DFT results

Task: estimate the MEAM (force field) result for Fe3Co2Mn (space group P4/mmm) (-1% isotropic strain within the (001) plane).
Answer: energy relative to the unstrained cell 1.203 meV/atom and mean in-plane stress, positive in tension -1.592 GPa

Task: estimate the EAM (force field) result for TaW3Mo3 (space group Cm) (+0.5% isotropic strain within the (001) plane).
Answer: energy relative to the unstrained cell 1.192 meV/atom and mean in-plane stress, positive in tension 2.357 GPa

Q: What does PET-OMAD-S (machine-learned potential) give for matlockite-type BaFCl (space group P4/nmm) (+1% strain along [110], no Poisson relaxation)?
A: The energy relative to the unstrained cell is 0.478 meV/atom and the uniaxial stress, positive in tension is 0.676 GPa.

Task: estimate the PBE result for ScLuAl2O6 (space group P-3m1) (shear strain of +0.75% between the [0001] and [1-100] directions).
Answer: energy relative to the unstrained cell 0.258 meV/atom and shear stress 1.014 GPa

Q: What does PBEsol give for Cd2InAl3O8 (space group Cm) (+1.5% isotropic strain within the (001) plane)?
A: The energy relative to the unstrained cell is 3.552 meV/atom and the mean in-plane stress, positive in tension is 3.488 GPa.

Q: What does PET-OMat-S (machine-learned potential) give for Re3Fe3Pt2 (space group Amm2) (-4.5% strain along [001], no Poisson relaxation)?
A: The energy relative to the unstrained cell is 31.63 meV/atom and the uniaxial stress, positive in tension is -18.86 GPa.

Q: What does PBEsol give for BiScO3 (space group R3c) (-0.5% biaxial strain in the (0001) plane)?
A: The energy relative to the unstrained cell is 0.599 meV/atom and the mean in-plane stress, positive in tension is -1.437 GPa.

Q: What does PBEsol give for SiGe5N8 (space group Pm) (+1.5% strain along [001], no Poisson relaxation)?
A: The energy relative to the unstrained cell is 2.478 meV/atom and the uniaxial stress, positive in tension is 4.643 GPa.